Calculated properties

Ti$_2$CrSi$_6$ in C222, (001) face, 6.4 Å film by DFT-PBEsol (remark: doubtful) → D(E) averaged from about 0.2 eV below to about 0.2 eV above E$_F$ 0.891 states/eV per atom
LaCuAl$_3$ in I4mm by DFT-PBEsol → D(E) averaged from about 0.2 eV below to about 0.2 eV above E$_F$ 0.282 states/eV per atom
D022-TiGa$_3$, (100) face, 7.5 Å film by DFT (LDA) → D(E) averaged from about 0.2 eV below to about 0.2 eV above E$_F$ 0.743 states/eV per atom
TiSi in Cmmm, (010) face, 4.1 Å film by DFT-PBE → D(E) averaged from about 0.2 eV below to about 0.2 eV above E$_F$ 0.554 states/eV per atom
Fe$_2$Ni in C2/m, (100) face, 12.3 Å film by DFT-PBEsol → D(E) averaged from about 0.2 eV below to about 0.2 eV above E$_F$ 0.962 states/eV per atom, spin polarization near E$_F$ -33.29 %, maximum site-projected spin moment 2.764 μ_B
Ru$_2$CoSn in Fm$\bar{3}$m, (110) face, 6.5 Å film by DFT-PBE → D(E) averaged from about 0.2 eV below to about 0.2 eV above E$_F$ 1.578 states/eV per atom, spin polarization near E$_F$ -35.96 %, maximum site-projected spin moment 1.781 μ_B
Hf$_4$NbC$_5$ in I4/mmm by rev-vdW-DF2 → D(E) averaged from about 0.2 eV below to about 0.2 eV above E$_F$ 0.205 states/eV per atom
SrRuO3 in Pnma, (001) surface, 8.3 Å film by DFT-PBE → D(E) averaged from about 0.2 eV below to about 0.2 eV above E$_F$ 0.958 states/eV per atom
AuCuIn$_2$ in P$\bar{3}$m1 by AM05 → D(E) averaged from about 0.2 eV below to about 0.2 eV above E$_F$ 0.411 states/eV per atom, ⟨v$_F$⟩ 10.52 10⁵ m/s
BaPd$_2$SbBi in Pmm2, (010) face, 17.1 Å film by DFT-r2SCAN → D(E) averaged from about 0.2 eV below to about 0.2 eV above E$_F$ 0.526 states/eV per atom
MgPbCSe in R3m by vdW-DF-C09 → D(E) averaged from about 0.2 eV below to about 0.2 eV above E$_F$ 0.228 states/eV per atom, ⟨v$_F$⟩ 2.647 10⁵ m/s
VWN2 in Imm2, (100) surface, 8.4 Å film by vdW-DF-C09 → D(E) averaged from about 0.2 eV below to about 0.2 eV above E$_F$ 0.427 states/eV per atom
Ni$_3$Sn$_2$Sb$_2$ in C2/m by PW91 → D(E) averaged from about 0.2 eV below to about 0.2 eV above E$_F$ 0.479 states/eV per atom
TiNbCu$_2$ in P2/m, (100) face, 9.6 Å film by DFT-PBE → D(E) averaged from about 0.2 eV below to about 0.2 eV above E$_F$ 1.077 states/eV per atom
C49 ZrSi$_2$, (001) face, 5.5 Å film by DFT-PBEsol → D(E) averaged from about 0.2 eV below to about 0.2 eV above E$_F$ 0.478 states/eV per atom
TaMoSe$_4$ in Cm by optB88-vdW → D(E) averaged from about 0.2 eV below to about 0.2 eV above E$_F$ 0.536 states/eV per atom
CuZnSe2 in R3m, (11-20) surface, 5.8 Å film by PBE+D3(BJ) → D(E) averaged from about 0.2 eV below to about 0.2 eV above E$_F$ 0.869 states/eV per atom
rutile-type IrO$_2$, (001) face, 7.9 Å film by DFT-PBEsol → D(E) averaged from about 0.2 eV below to about 0.2 eV above E$_F$ 0.859 states/eV per atom
Ta$_2$NbC$_3$ in C2/m, (100) face, 6.7 Å film by DFT-r2SCAN → D(E) averaged from about 0.2 eV below to about 0.2 eV above E$_F$ 0.310 states/eV per atom
Ti$_3$CN$_2$ in I4/mmm, (001) face, 12.7 Å film by DFT-PBE → D(E) averaged from about 0.2 eV below to about 0.2 eV above E$_F$ 0.355 states/eV per atom
body-centered cubic Nb, (110) face, 4.6 Å film by DFT-PBE → D(E) averaged from about 0.2 eV below to about 0.2 eV above E$_F$ 1.363 states/eV per atom
Co$_3$Cu$_2$ in Immm, (001) face, 6.3 Å film by DFT-r2SCAN → D(E) averaged from about 0.2 eV below to about 0.2 eV above E$_F$ 0.689 states/eV per atom, spin polarization near E$_F$ -63.23 %, maximum site-projected spin moment 1.899 μ_B
SrScSi$_4$ in I$\bar{4}$m2, (100) face, 8.4 Å film by DFT-PBEsol (remark: doubtful) → D(E) averaged from about 0.2 eV below to about 0.2 eV above E$_F$ 0.428 states/eV per atom
B2 LuAu in Pm$\bar{3}$m, (110) face, 15.0 Å film by WC → D(E) averaged from about 0.2 eV below to about 0.2 eV above E$_F$ 0.621 states/eV per atom